Q: What does transition-state theory on HSE06-D3(BJ)//r2SCAN+rVV10 give for the reaction [C2H2N3]* + Ru(EtCp)2 → EtCp* + [C2H2N3]Ru(EtCp) (Ru(EtCp)2 = bis(ethylcyclopentadienyl)ruthenium) at a full inhibitor layer of 1,2,4-triazole (bound by triazole + NH2* → C2H2N3* + NH3; 3.4 per nm²), less one molecule per cell, on amorphous Si3N4 with 4.3 NH2 and 4.3 NH per nm² (1.16 nm² cell, gas at 10 Pa) (remark: not checked against measurements; from a constrained structure, not a true saddle; its edge-sharing tetrahedra may be unusually reactive; one patch of a glass that a learned potential made; the slab has a lower form; with estimated vibrations)?
A: The log10 of the forward rate constant from the adsorbed state (s⁻¹) at 250 °C is -43.3.

Task: estimate the r²SCAN result for B interstitial in an amorphous HfO2 stack sandwiched between TiN(001) electrodes, with 5.2 more O atoms per nm² (2.4 angstrom from the electrode's outer atomic plane at interface no. 1, 8.6×10¹³ per square centimetre) (remark: one site in one model; includes a wider rearrangement of the stack; another form of the defect shifts it differently; only its sign was checked against measurements).
Answer: electron barrier shift (positive for an increase in effective work function) -0.04 eV

Task: estimate the r2SCAN on HSE06 geometries result for a N–N defect pair (N_i–N_i) in monoclinic HfO2 (charge -1, spin 1/2, about Ci symmetry, nucleus: Hf with 7 O at 2.04 to 2.28 Å and 1 N at 2.43 Å, 2.43 Å from the atom with the most spin, mean of 2 alike).
Answer: Voronoi spin population of the atom 0.025 electrons

Q: What does r2SCAN+rVV10//rev-vdW-DF2 give for the decomposition of surface-bound HCO to surface-bound CH and O on Rh(111) with 4.0 coadsorbed C atoms per nm² (1.01 nm² surface supercell) (remark: the same calculation in rev-vdW-DF2 missed its lab check on clean surfaces' barriers; the layer rearranges into a higher form than its reference, and a lower one may exist; the slab's lower magnetic state isn't used)?
A: The forward activation barrier from the adsorbed reactant is 1.61 eV, the activation energy of the reverse reaction from the separately adsorbed products is 1.68 eV and the difference in gas-referenced transition-state energy between the covered and clean surfaces (covered − clean) is 0.53 eV.

Q: What does PBEsol + defect scattering theory give for a Mg dopant on a Ni site in cubic AlNi (Pm-3m, #221) (remark: not checked against measurements)?
A: The residual resistivity per atomic percent in the dilute limit is 2.91 μΩ cm per at.%.

Q: What does DD-PBE0 on HSE06 geometries give for C on Si's site next to a vacancy of Si in diamond cubic Si (Fd-3m) (charge -1, spin 1/2, about Cs symmetry, nucleus: C with 3 Si at 1.86 Å, part of the defect, 4.35 Å from the atom with the most spin)?
A: The isotropic ¹³C hyperfine coupling constant is 4.77 MHz, the b(¹³C) (where A∥ = a + 2b) is 2.52 MHz and the Voronoi spin population of the atom is 0.026 electrons.

Q: What does LAK on r2SCAN geometries give for an O atom (bonded to 3 Ga; 2.81 Å from the defect) (the higher in coupling of 2 such) at interstitial H (charge +1; as a hydroxyl; nearest metals Ga at 2.5 Å, Ga at 2.5 Å, Ga at 2.7 Å, Ga at 2.8 Å and Ga at 3.1 Å) in a-InGaO (In:Ga = 1:5) (remark: such values missed their lab check; a learned potential made the glass)?
A: The ¹⁷O quadrupolar coupling constant C_Q is 5.62 MHz.

Q: What does LDA give for (Er, Ta) co-doped rutile TiO2 with 1 Er and 1 Ta on Ti sites in 8 formula units (most stable configuration found, cell and ions fully relaxed, Cm symmetry, ideal rutile axes (a ≤ b)) (remark: not checked against measurements)?
A: The unit-cell edge length a is 4.642 angstrom, the unit-cell dimension b is 4.642 angstrom, the unit-cell edge length c is 2.998 angstrom, the formula unit volume Vfu is 32.28 Å3 and the max. cell-angle deviation from 90° is 1.4 degrees.

Task: estimate the RPBE on rescaled PBEsol geometries result for a free-standing 0.52 nm thick (100) film of Co (Fm-3m) (3 atomic layers, 300 K, current along [011]) (remark: not checked against measurements).
Answer: G_ball/W (ΔEF = -0.2 eV) 10.1 G₀/nm, G_ball/W (ΔEF = -0.1 eV) 10.3 G₀/nm, G_ball/W (ΔEF = +0.1 eV) 12.2 G₀/nm and G_ball/W (ΔEF = +0.2 eV) 11.3 G₀/nm

Q: What does GGA-PBEsol give for antipolar orthorhombic (Pbca) Hf0.5Zr0.5O2 with Ga on 12.5% of the cation sites and Ta on 12.5% of the cation sites (stress-free, one quasi-random Hf12Zr12Ga4Ta4O64 cell) (remark: not checked against measurements)?
A: The energy relative to the polar o-phase (Pca2_1) is 12.6 meV per formula unit.

Task: estimate the transition-state theory on r2SCAN+rVV10 result for tricarbonyl(trimethylenemethane)ruthenium adsorbed on a full inhibitor layer of hexanethiol (bound by HexSH → C6H13S* + ½ H2; 6.1 per nm²), less one molecule per cell, on clean Cu(111) (10 Pa gas pressure, 1.48 nm² cell) (remark: not checked against measurements; with estimated vibrations).
Answer: log10 θeq of the intact molecule at 250 °C, neglecting reactions -9.0

Task: estimate the HSE06 result for an O vacancy near the interface of Al2O3 on cation-terminated In0.5Ga0.5As(001) (0.8 Å into the amorphous Al2O3 from interface 2, the lower cation-terminated (001) face of In0.5Ga0.5As against Al2O3, at a site bonded to 1 Al + 1 Ga + 1 In) (remark: one site in one model).
Answer: net spin magnetic moment in charge state +2 0.00 μ_B and closest Al···In approach across the vacancy at charge state +2 4.54 angstrom